Q: What does LAK on r2SCAN geometries give for an O atom (bonded to 1 In, 1 Ga and 1 Zn at 1.83 to 2.09 Å) in a-In–Ga–Zn–O with cation ratio In:Ga:Zn = 2:3:1 (pristine structure from quench run 3) (remark: such values missed their lab check; a learned potential made the glass)?
A: The NQCC C_Q for ¹⁷O is 3.97 MHz.

Q: What does LAK on r2SCAN geometries give for an O atom (bonded to 3 Ga; 3.62 Å from the defect) at interstitial H (charge -1; as a hydroxyl; nearest metals Ga at 2.4 Å, Ga at 2.7 Å, In at 2.7 Å, Ga at 2.8 Å and In at 3.2 Å) in amorphous In-Ga-O with In:Ga = 1:5 (remark: such values missed their lab check; a learned potential made the glass; it may ionize in a larger cell; metals trap two of the electrons, and in HSE06 such forms are almost never as stable as charge +1)?
A: The NQCC C_Q for ¹⁷O is 4.89 MHz.

Q: What does HSE06 on r2SCAN geometries give for an O atom (bonded to 2 Ga and 2 Zn; 3.86 Å from the defect) at an O vacancy holding two H (charge 0; as two H on metals; the missing O was bonded to 3 In and 1 Zn; nearest metals Zn at 2.3 Å, In at 2.3 Å, In at 2.4 Å, In at 2.5 Å and In at 3.0 Å) in a-In–Ga–Zn–O with cation ratio In:Ga:Zn = 1:3:6 (remark: such values missed their lab check; a learned potential made the glass)?
A: The NQCC C_Q for ¹⁷O is -1.81 MHz.

Q: What does r2SCAN give for an O atom (bonded to 2 In and 1 Zn; to 3 In and 1 Zn without the defect; 2.91 Å from the defect) at an O vacancy holding two H (charge +2; as one H on metal and a hydroxyl; the missing O was bonded to 1 In and 3 Zn; nearest metals In at 1.9 Å, Zn at 2.2 Å, Zn at 2.2 Å, Zn at 2.3 Å and In at 3.3 Å) in amorphous In-Zn oxide (In:Zn = 1:3) (remark: such values missed their lab check; a learned potential made the glass)?
A: The NQCC C_Q for ¹⁷O is -2.41 MHz and the EFG asymmetry parameter η is 0.57.

Task: estimate the r2SCAN result for an O atom (bonded to 3 In and 1 Ga; 2.96 Å from the defect) at interstitial H (charge -1; as a hydroxyl; nearest metals Ga at 2.5 Å, Ga at 2.5 Å, Ga at 2.5 Å, Ga at 2.6 Å and In at 2.8 Å) in amorphous In-Ga-O with In:Ga = 1:2 (remark: such values missed their lab check; a learned potential made the glass; metals trap two of the electrons, and in HSE06 such forms are almost never as stable as charge +1; includes a lasting rearrangement of the glass).
Answer: NQCC C_Q for ¹⁷O -4.00 MHz and EFG asymmetry parameter η 0.22

Q: What does r2SCAN give for an O atom (bonded to 2 In and 1 Ga; 3.42 Å from the defect) at an O vacancy (charge 0; the missing O was bonded to 3 In and 1 Ga; nearest metals In at 1.6 Å, In at 2.0 Å, Ga at 2.4 Å, In at 2.4 Å and In at 3.7 Å) in amorphous In-Ga-O with In:Ga = 1:1 (remark: such values missed their lab check; a learned potential made the glass)?
A: The NQCC C_Q for ¹⁷O is 2.58 MHz and the EFG asymmetry parameter η is 0.70.

Q: What does LAK on r2SCAN geometries give for an O atom (bonded to 1 Ga and 2 Zn at 1.84 to 1.96 Å) in a-In–Ga–Zn–O with cation ratio In:Ga:Zn = 1:2:1 (pristine structure from quench run 8) (remark: such values missed their lab check; a learned potential made the glass)?
A: The NQCC C_Q for ¹⁷O is 4.42 MHz.

Q: What does HSE06 on r2SCAN geometries give for an O atom (bonded to 4 In; to 3 In and 1 Ga without the defect; 2.25 Å from the defect) at an O vacancy (charge +2; the missing O was bonded to 2 In and 1 Ga; nearest metals In at 2.0 Å, In at 2.3 Å, Ga at 2.5 Å, In at 3.1 Å and In at 3.4 Å) in a-In–Ga–Zn–O with cation ratio In:Ga:Zn = 2:1:1 (remark: such values missed their lab check; a learned potential made the glass; includes a lasting rearrangement of the glass)?
A: The NQCC C_Q for ¹⁷O is -1.04 MHz.

Task: estimate the LAK on r2SCAN geometries result for an O atom (bonded to 2 In, 1 Ga and 1 Zn; 3.76 Å from the defect) at an O vacancy with one H 2.1 Å away (charge -1; as H on metal; the missing O was bonded to 1 Ga and 3 Zn; the metals nearest to the vacant site are Ga at 1.7 Å, Zn at 1.8 Å, Zn at 2.0 Å, Zn at 2.6 Å and Zn at 2.7 Å) in amorphous InGaZnO4 generated with a cooling rate of 270 K/ps (remark: such values missed their lab check; a learned potential made the glass; it may ionize in a larger cell; metals trap two of the electrons, and in HSE06 such forms are almost never as stable as charge +1; includes a lasting rearrangement of the glass).
Answer: NQCC C_Q for ¹⁷O 2.09 MHz

Q: What does LAK on r2SCAN geometries give for an O atom (bonded to 1 In and 2 Ga; to 2 In and 2 Ga without the defect; 2.97 Å from the defect) at an O vacancy holding one H (charge -1; as H on metal; the missing O was bonded to 1 In, 1 Ga and 1 Zn; nearest metals In at 1.9 Å, Ga at 2.0 Å, Zn at 2.4 Å, In at 2.5 Å and Ga at 3.0 Å) in a-In–Ga–Zn–O with cation ratio In:Ga:Zn = 3:2:1 (remark: such values missed their lab check; a learned potential made the glass; it may ionize in a larger cell; metals trap two of the electrons, and in HSE06 such forms are almost never as stable as charge +1; includes a lasting rearrangement of the glass)?
A: The NQCC C_Q for ¹⁷O is 3.99 MHz.

Task: estimate the r2SCAN result for an O atom (bonded to 3 Ga; 3.53 Å from the defect) at an O vacancy (charge +2; the missing O was bonded to 3 Ga; nearest metals Ga at 1.9 Å, Ga at 2.2 Å, Ga at 2.3 Å, Ga at 3.0 Å and Ga at 3.5 Å) in amorphous Ga-Zn oxide (Ga:Zn = 5:1) (remark: such values missed their lab check; a learned potential made the glass).
Answer: NQCC C_Q for ¹⁷O 3.93 MHz and EFG asymmetry parameter η 0.87

Task: estimate the r2SCAN result for an O atom (bonded to 1 Ga and 3 Zn; 3.48 Å from the defect) at interstitial H (charge -1; as a hydroxyl; nearest metals Ga at 2.4 Å, Zn at 2.6 Å, Zn at 2.7 Å, Zn at 3.1 Å and Ga at 3.2 Å) in amorphous Ga-Zn-O with Ga:Zn = 2:1 (remark: such values missed their lab check; a learned potential made the glass; metals trap two of the electrons).
Answer: NQCC C_Q for ¹⁷O -1.53 MHz and EFG asymmetry parameter η 0.60

Q: What does r2SCAN with semicore states give for an O atom (bonded to 3 Ga at 1.80 to 1.93 Å) in a-In–Ga–Zn–O with cation ratio In:Ga:Zn = 1:4:1 (pristine structure from quench run 7) (remark: such values missed their lab check; a learned potential made the glass)?
A: The NQCC C_Q for ¹⁷O is 5.40 MHz.

Q: What does HSE06 on r2SCAN geometries give for an O atom (bonded to 1 In, 1 Ga and 2 Zn; 2.97 Å from the defect) at interstitial H (charge +1; as a hydroxyl; nearest metals Zn at 2.3 Å, Zn at 2.5 Å, Zn at 2.8 Å, Ga at 3.1 Å and Zn at 3.1 Å) in a-In–Ga–Zn–O with cation ratio In:Ga:Zn = 3:1:2 (remark: such values missed their lab check; a learned potential made the glass; the sign means little, as η is near 1)?
A: The NQCC C_Q for ¹⁷O is 3.12 MHz.

Q: What does LAK on r2SCAN geometries give for an O atom (bonded to 2 In and 1 Zn; to 3 In and 1 Zn without the defect; 1.91 Å from the defect) at interstitial H (charge -1; as a hydroxyl; nearest metals Zn at 2.4 Å, In at 2.5 Å, Zn at 2.6 Å, In at 2.8 Å and In at 3.1 Å) in amorphous In-Zn oxide (In:Zn = 2:1) (remark: such values missed their lab check; a learned potential made the glass; metals trap two of the electrons, and in HSE06 such forms are almost never as stable as charge +1; includes a lasting rearrangement of the glass)?
A: The NQCC C_Q for ¹⁷O is 2.29 MHz.

Q: What does r2SCAN with semicore states give for an O atom (bonded to 2 In and 1 Ga at 1.82 to 2.17 Å) (the higher in coupling of 2 such) in amorphous In-Ga-O with In:Ga = 3:1 (pristine structure from quench run 6) (remark: such values missed their lab check; a learned potential made the glass)?
A: The NQCC C_Q for ¹⁷O is 6.24 MHz.

Q: What does LAK on r2SCAN geometries give for an O atom (bonded to 3 In; 3.27 Å from the defect) at interstitial H (charge +1; as a hydroxyl; nearest metals Zn at 2.4 Å, Zn at 2.4 Å, In at 2.6 Å, Ga at 2.7 Å and In at 2.9 Å) in a-In–Ga–Zn–O with cation ratio In:Ga:Zn = 5:1:6 (remark: such values missed their lab check; a learned potential made the glass)?
A: The NQCC C_Q for ¹⁷O is 4.45 MHz.

Task: estimate the HSE06 on r2SCAN geometries result for an O atom (bonded to 1 Ga and 2 Zn; 2.93 Å from the defect) at an O vacancy (charge 0; the missing O was bonded to 1 Ga and 3 Zn; nearest metals Ga at 1.4 Å, Zn at 1.7 Å, Zn at 2.0 Å, Zn at 2.3 Å and Zn at 3.4 Å) in amorphous Ga-Zn oxide (Ga:Zn = 1:5) (remark: such values missed their lab check; a learned potential made the glass).
Answer: NQCC C_Q for ¹⁷O 3.79 MHz

Task: estimate the LAK on r2SCAN geometries result for an O atom (bonded to 3 Ga; 3.01 Å from the defect) at an O vacancy (charge +2; the missing O was bonded to 2 Ga and 2 Zn; nearest metals Zn at 2.1 Å, Ga at 2.5 Å, Ga at 2.6 Å, Ga at 2.6 Å and Zn at 2.7 Å) in amorphous Ga-Zn-O with Ga:Zn = 1:2 (remark: such values missed their lab check; a learned potential made the glass).
Answer: NQCC C_Q for ¹⁷O -4.93 MHz

Task: estimate the r2SCAN with semicore states result for an O atom (bonded to 1 Ga and 3 Zn at 1.79 to 2.43 Å) in a-In–Ga–Zn–O with cation ratio In:Ga:Zn = 1:1:4 (pristine structure from quench run 5) (remark: such values missed their lab check; a learned potential made the glass).
Answer: NQCC C_Q for ¹⁷O 3.69 MHz

Q: What does HSE06 on r2SCAN geometries give for an O atom (bonded to 1 In and 3 Zn; 3.07 Å from the defect) at an O vacancy (charge +2; the missing O was bonded to 2 In and 2 Zn; nearest metals In at 2.4 Å, Zn at 2.5 Å, Zn at 2.7 Å, In at 2.8 Å and Zn at 2.9 Å) in amorphous In-Zn oxide (In:Zn = 1:2) (remark: such values missed their lab check; a learned potential made the glass; includes a lasting rearrangement of the glass)?
A: The NQCC C_Q for ¹⁷O is -1.51 MHz.

Q: What does LAK on r2SCAN geometries give for an O atom (bonded to 4 In; 2.95 Å from the defect) at an O vacancy with one H 3.4 Å away (charge -1; as H on metal; the missing O was bonded to 2 In, 1 Ga and 1 Zn; the metals nearest to the vacant site are In at 1.9 Å, In at 1.9 Å, In at 2.5 Å, Zn at 2.5 Å and Ga at 3.3 Å) in a-In–Ga–Zn–O with cation ratio In:Ga:Zn = 3:1:1 (remark: such values missed their lab check; a learned potential made the glass; metals trap two of the electrons, and in HSE06 such forms are almost never as stable as charge +1)?
A: The NQCC C_Q for ¹⁷O is 1.52 MHz.

Task: estimate the LAK on r2SCAN geometries result for an O atom (bonded to 2 In and 2 Ga; 2.64 Å from the defect) at an O vacancy holding one H (charge +1; as H on metal; the missing O was bonded to 2 In and 2 Ga; nearest metals Ga at 2.0 Å, In at 2.0 Å, In at 2.2 Å, Ga at 2.5 Å and Ga at 3.7 Å) in amorphous In-Ga oxide (In:Ga = 2:1) (remark: such values missed their lab check; a learned potential made the glass).
Answer: NQCC C_Q for ¹⁷O -2.33 MHz

Task: estimate the LAK on r2SCAN geometries result for an O atom (bonded to 1 In and 2 Zn; to 1 In and 3 Zn without the defect; 3.16 Å from the defect) at an O vacancy holding one H (charge -1; as H on metal; the missing O was bonded to 3 In and 1 Zn; nearest metals In at 2.0 Å, In at 2.1 Å, Zn at 2.4 Å, Zn at 3.2 Å and Zn at 3.2 Å) in amorphous In-Ga-Zn oxide (In:Ga:Zn = 2:1:3) (remark: such values missed their lab check; a learned potential made the glass; it may ionize in a larger cell; metals trap two of the electrons, and in HSE06 such forms are almost never as stable as charge +1; includes a lasting rearrangement of the glass).
Answer: NQCC C_Q for ¹⁷O 1.92 MHz